DFT results

Formula & System & Method & Remark & lg(r$_{net}$ / s⁻¹) per site, competing pathways excluded, T = 150 °C & lg(r$_{net}$ / s⁻¹) per site, competing pathways excluded, T = 250 °C & lg(r$_{net}$ / s⁻¹) per site, competing pathways excluded, T = 350 °C \\
\hline
clean Cu(111) surface & reaction [C5H7O2]* + Hf(OtBu)4 → OtBu* + [C5H7O2]Hf(OtBu)3* (Hf(OtBu)4 = tetrakis(tert-butoxo)hafnium) at a full inhibitor layer of acetylacetone (enol) (bound by Hacac → C5H7O2* + ½ H2; 2.7 per nm²), at a gas pressure of 10 Pa, in a 1.48 nm² simulation cell & transition-state theory on optB88-vdW//r2SCAN+rVV10 & not checked against measurements; a product has no bond to the surface, and might desorb; from a constrained structure, not a true saddle; with estimated vibrations & -6.6 & -6.2 & -5.9 \\